## In2Ga3P5 in C2, No. 5, neutral P(i) defect, 30 atoms per supercell
GGA-PBEsol results
net spin moment of the cell: 0.998 μB
largest spin moment on one atom: 0.193 μB